aqueous-phase scission of the germanium–oxygen bond in Ge(OGeH3)2(OH)-OGeH3 (a molecular model for GeO2) by HF, 3 added explicit waters, c(etchant) = 1 mol/L, along the associative path | LC-ωPBE-D3(BJ)/SMD//B3LYP-D4 (remark: this method missed its lab check; the change with temperature is unreliable) | log10 k (Eyring, per bond, k in s⁻¹, 80 °C, 1 M etchant): 3.7
aqueous etch step in which acetic acid breaks the Sn-O bond of the SnO2 model cluster Sn(OH)3-OSn(OH)3, 3 extra explicit H2O, [etchant] = 1 M, incoming ligand coordinates to the metal first | ωB97M-V/C-PCM//B3LYP-D4 (remark: this method missed its lab check; the change with temperature is unreliable; the metal has fewer neighbors than in many solids, so may react far more easily than its film; the metal may hold too few waters; ωB97M-V's barriers on metals are below measured ones; forms with a further bridge, which can be much lower, were left out) | log10 k (Eyring, per bond, k in s⁻¹, 80 °C, 1 M etchant): 4.4
cleavage of the B–N bond between B(NH2)2 and NHB(NH2)2 by HF (aq), cluster model of BN, 3 added explicit waters, c(etchant) = 1 mol/L, along the associative path | ωB97M-V/C-PCM//B3LYP-D4 (remark: this method missed its lab check; the change with temperature is unreliable; probably overstates the barrier, as another protonated group would leave first) | log10 k (Eyring, per bond, k in s⁻¹, 80 °C, 1 M etchant): 4.3
aqueous-phase scission of the tungsten–oxygen bond in WO2(OH)-OWO2OH (a molecular model for WO3) by H3PO4, 3 extra explicit H2O, [etchant] = 1 M, incoming ligand coordinates to the metal first | LC-ωPBE-D3(BJ)/SMD//B3LYP-D4 (remark: this method missed its lab check; the change with temperature is unreliable; the metal has fewer neighbors than in many solids, so may react far more easily than its film; the metal may hold too few waters; ωB97M-V's barriers on metals are below measured ones; forms with a further bridge, which can be much lower, were left out) | log10 k (Eyring, per bond, k in s⁻¹, 80 °C, 1 M etchant): 5.2 | log10 k (Eyring, per bond, k in s⁻¹, 160 °C, 1 M etchant): 6.4
aqueous-phase scission of the titanium–oxygen bond in Ti(OH)3-OTi(OH)3 (a molecular model for TiO2) by H3PO4, no additional explicit waters, 1 M etchant, path with the incoming group binding the metal first | LC-ωPBE-D3(BJ)/SMD//B3LYP-D4 (remark: this method missed its lab check; the change with temperature is unreliable; the metal has fewer neighbors than in many solids, so may react far more easily than its film; the metal may hold too few waters; ωB97M-V's barriers on metals are below measured ones; forms with a further bridge, which can be much lower, were left out) | log10 k (Eyring, per bond, k in s⁻¹, 80 °C, 1 M etchant): 5.1 | log10 k (Eyring, per bond, k in s⁻¹, 160 °C, 1 M etchant): 6.4
aqueous-phase scission of the germanium–silicon bond in GeH2(SiH3)-SiH3 (a molecular model for SiGe) by HF, 1 M etchant, +4 explicit H2O, direct reaction, no adduct formed | ωB97M-V/C-PCM//B3LYP-D4 (remark: this method missed its lab check; the change with temperature is unreliable; ωB97M-V's barriers for Ge and SiGe are far above those from measured etch rates) | log10 k (Eyring, per bond, k in s⁻¹, 80 °C, 1 M etchant): -15.4
the aqueous oxidation of the Si-H bond of SiH-H on an edge of a ten-atom cage cut from silicon and capped with H, as on a (100) face (a cluster model of silicon) by H2O2 with F⁻, 3 further explicit waters, etchant at 1 mol/L, its parts already together, multistep oxidation | LC-ωPBE-D3(BJ)/SMD//B3LYP-D4 (remark: this method missed its lab check; the change with temperature is unreliable) | decadic logarithm of the Eyring–Polanyi rate per bond in s⁻¹ at 80 °C with the pre-formed etchant complex at 1 mol dm⁻³: -10.8
water attack on cluster-modeled SiGe (Si(OH)3-Ge(SiH3)3) with Si-Ge bond rupture in aqueous solution, associative pathway in pure water, 3 extra explicit H2O | ωB97M-V/C-PCM//B3LYP-D4 (remark: this method missed its lab check; the change with temperature is unreliable; ωB97M-V's barriers for Ge and SiGe are far above those from measured etch rates) | log10(k_Eyring/s⁻¹) per bond at 80 °C in pure water: 0.8 | log10(k_Eyring/s⁻¹) per bond at 160 °C in pure water: 1.2
the aqueous cleavage of the Hf-O bond of Hf(OH)3-OHf(OH)3 (a cluster model of HfO2) by HF, 1 further explicit water, etchant at 1 mol/L, a path on which the metal first binds the new group | r2SCAN-D4/SMD//B3LYP-D4 (remark: this method missed its lab check; the change with temperature is unreliable; the metal has fewer neighbors than in many solids, so may react far more easily than its film; the metal may hold too few waters; ωB97M-V's barriers on metals are below measured ones; forms with a further bridge, which can be much lower, were left out) | log10 k (Eyring, per bond, k in s⁻¹, 80 °C, 1 M etchant): 3.2
aqueous Zr(OH)3-OZr(OH)3 + HF2⁻ reaction (Zr–O cleavage, ZrO2 cluster model), 6 extra explicit H2O, [etchant] = 1 M, incoming ligand coordinates to the metal first | PBE0-D3(BJ)/SMD//B3LYP-D4 (remark: this method missed its lab check; the change with temperature is unreliable; the metal has fewer neighbors than in many solids, so may react far more easily than its film; the metal may hold too few waters; ωB97M-V's barriers on metals are below measured ones; forms with a further bridge, which can be much lower, were left out) | log10 k (Eyring, per bond, k in s⁻¹, 80 °C, 1 M etchant): 4.4
Ta–O bond cleavage in TaO(OH)2-OTaO(OH)2 (a cluster model of Ta2O5) by aqueous NH2OH attacking through its O atom, 3 extra explicit H2O, [etchant] = 1 M, incoming ligand coordinates to the metal first | ωB97M-V/C-PCM//B3LYP-D4 (remark: this method missed its lab check; the change with temperature is unreliable; the metal has fewer neighbors than in many solids, so may react far more easily than its film; the metal may hold too few waters; ωB97M-V's barriers on metals are below measured ones; forms with a further bridge, which can be much lower, were left out) | log10 k (Eyring, per bond, k in s⁻¹, 80 °C, 1 M etchant): 1.3
Y–O cleavage reaction Y(OH)2(H2O)–OSi(OH)3 + H2O2 in water (yttrium silicate cluster model, O–O bond unbroken), 3 extra explicit H2O, [etchant] = 1 M, incoming ligand coordinates to the metal first | ωB97M-V/C-PCM//B3LYP-D4 (remark: this method missed its lab check; the change with temperature is unreliable; the metal has fewer neighbors than in many solids, so may react far more easily than its film; the metal may hold too few waters; ωB97M-V's barriers on metals are below measured ones; forms with a further bridge, which can be much lower, were left out) | log10 k (Eyring, per bond, k in s⁻¹, 80 °C, 1 M etchant): 7.0